Computed values

Task: estimate the PBEsol+DMFT result for Mn incorporated on the Fe sublattice (Mn_Fe) (site 1 of 4) in Fe4Co4PtNi (P4mm, no. 99) (1/16 substitution).
Answer: largest persistent d-electron local moment in the paramagnet 3.403 μ_B and largest equal-time local magnetic moment of any d shell 3.599 μ_B